DFT results

When a pair made of a N-on-B antisite defect and Al replacing B in h-boron nitride (at the measured lattice, charge +1, spin 1/2, about C1 symmetry, nucleus: B with 3 N at 1.43 to 1.48 Å, 2.47 Å from the atom with the most spin) is calculated with PBEsol on HSE06 geometries, the a_iso(¹¹B) is -2.72 MHz, the b(¹¹B) (A∥ = a + 2b) is 0.64 MHz, the e²qQ/h for ¹¹B is 3.15 MHz and the integrated spin magnetization in the atom's Voronoi volume is 0.013 electrons.